{"compound": "Pt₃CuSn₆", "space_group": "R-3m", "method": "PET-OMat-S (machine-learned potential)", "second-order elastic constant C44 [GPa]": 27.49, "Poisson's ratio (Voigt–Reuss–Hill average)": 0.371, "longitudinal acoustic velocity (polycrystalline average) [km s⁻¹]": 3.436, "transverse sound velocity vt of the polycrystalline aggregate [km s⁻¹]": 1.555, "elastic Debye temperature θD [K]": 186.0}